DFT results

4H-silicon carbide, Ir(Si), lowest formation energy configuration for each q
functional: r²SCAN
remark: not checked against measurements
lowest principal elastic dipole moment at charge +1 and E_F = E_v (positive sign: defect expands the lattice): 5.3 eV
median eigenvalue of P_ij for q = +1 and E_F = E_v (positive = lattice expansion): 9.6 eV
largest elastic dipole eigenvalue at charge +1, Fermi energy at the valence-band maximum (positive if the lattice expands): 9.6 eV

m-hafnium oxide, Mn(Hf), lowest formation energy configuration for each q
functional: r²SCAN
remark: the supercell may bias an open shell's anisotropy; not checked against measurements
lowest principal elastic dipole moment at charge -1 and E_F = E_v (positive sign: defect expands the lattice): -5.5 eV
median eigenvalue of P_ij for q = -1 and E_F = E_v (positive = lattice expansion): 0.8 eV
largest elastic dipole eigenvalue at charge -1, Fermi energy at the valence-band maximum (positive if the lattice expands): 1.7 eV